Simulation summary

Q: What does DFT-r2SCAN give for Bi₃Ir deposited on SiO₂ (remark: a learned potential made the glass)?
A: The effective work function (EWF) is 3.924 eV, the separated-electrode WF is 3.938 eV and the unrelaxed W_sep is 0.032 J/m^2.